Calculated properties

Ta8Ni3Pt (space group Ibam) by hybrid DFT (HSE06) -> density of states within about 0.4 eV of the Fermi level 0.636 states/eV per atom
manganese copper antimonide (MnCu5Sb) (space group P4/mmm) by OFR2 -> net magnetic moment 0.60 μB per atom
gold copper germanide (Au2CuGe4) (space group R-3m) by DFT (PBEsol) -> volume 18.4 Å³ per atom
A15 IrTi3 (space group Pm-3n), uniaxial strain ε = +1.5% along [110] by DFT (PBEsol) -> energy relative to the unstrained cell -0.589 meV/atom, uniaxial stress, positive in tension 0.446 GPa
indium gallium sulfide (In3GaS4) (space group Cm), (100) biaxial strain, ε = -1% by PET-OMat-S+D3(BJ) (machine-learned potential) -> energy relative to the unstrained cell 1.506 meV/atom, mean in-plane stress, positive in tension -0.984 GPa
A15 PtCr3 (space group Pm-3n), under an applied pressure of 2.5 GPa by DFT (PBEsol) -> density of states within about 0.2 eV of the Fermi level 1.398 states/eV per atom
H4Pb2CuO4I2 (space group P4mm) by SevenNet-l3i5 (machine-learned potential) -> formation energy -0.92 eV per atom
intermetallic BaCuIn (space group C2/m) by WC -> density of states within about 0.2 eV of the Fermi level 0.646 states/eV per atom
lithium calcium yttrium sulfide (Li2CaY3S6) (space group C2/m) by DFT (PBEsol) -> density of states within about 0.4 eV of the Fermi level 0.216 states/eV per atom, shear modulus (Hill average) 40.21 GPa, Young's modulus (Hill average) 99.08 GPa, Poisson's ratio (Hill average) 0.232, longitudinal speed of sound in a polycrystal 5.732 km/s, transverse speed of sound in a polycrystal 3.386 km/s
C2H9N5S7 (space group P-1) by r2SCAN+D3(BJ) (remark: doubtful) -> lattice constant a 4.155 Å
Ag8Li (space group P-3m1), -2.25% uniaxial strain along [0001] by CHGNet 0.3.0 (machine-learned potential) -> energy relative to the unstrained cell 1.821 meV/atom, uniaxial stress, positive in tension -1.583 GPa
SrMgO4 (space group C2), +1.5% biaxial strain in the (100) plane, other dimensions held by TASK -> onset of strong absorption (10 per μm) 5.031 eV, reflectance at 589 nm 6.130 %, refractive index at 589 nm 1.658, extinction coefficient at 589 nm 0.000, refractive index at 193 nm 1.652, extinction coefficient at 193 nm 0.121
chromium gallium fluoride (CrGaF6) (space group R-3) by vdW-DF2 -> largest spin moment on one atom 2.762 μB
tetragonal CHN, under an applied pressure of 2 GPa by M05-2X -> calculated band gap 11.13 eV
indium gallium selenide (In3GaSe4) (space group R3m) by evGW0@PBEsol -> calculated smallest direct gap 1.152 eV
Cd2Ge2Sb3P (space group C2) by hybrid DFT (HSE06) -> calculated smallest direct gap 0.455 eV
GeSb2Te4 (space group I-4m2) by r2SCAN+SOC (remark: doubtful: it includes the strain energy of another functional's geometry) -> formation energy 0.02 eV per atom [experimental value: GeSb2Te4 (phase not stated): formation enthalpy -92 kJ/mol]
intermetallic Au2GaPb2 (space group Cmc2_1) by rev-vdW-DF2 (remark: doubtful: it includes the strain energy of another functional's geometry) -> formation energy -0.03 eV per atom
intermetallic Sr2Ni4Mg3Zn3 (space group P6/mmm) by PET-OMat-S (machine-learned potential) -> shear modulus (Hill average) 31.24 GPa, Young's modulus (Hill average) 79.79 GPa, energy relative to the Cmmm order 6.800 meV/atom, Poisson's ratio (Hill average) 0.277, longitudinal speed of sound in a polycrystal 4.509 km/s, transverse speed of sound in a polycrystal 2.504 km/s
Pb3ZnS3Se (space group R3m) by WC (remark: doubtful: the gap is so narrow that the bands may be crossed or inverted) -> calculated band gap 0.14 eV
magnesium cadmium zinc oxide (Mg2CdZnO4) (space group P3m1), (0001) in-plane biaxial strain of +2.4%, no out-of-plane cell relaxation by DFT (r2SCAN) (remark: doubtful) -> mean electronic relative permittivity 3.805, long-wavelength refractive index (mean over directions) 1.951
ZnCd3MgS3Se2 (space group P1), P1 ordered phase, 45% dissimilar pairs by DFT (PBEsol) (remark: doubtful: it relaxed to a cell whose proportions differ from the given one's by over 8%) -> calculated band gap 1.14 eV
Au2HgSiS3Te (space group Cm) by DFT (PBEsol) -> formation energy -0.17 eV per atom
intermetallic HfAl12 (space group Fm-3m) by PET-OMAD-S (machine-learned potential) -> volume 24.2 Å³ per atom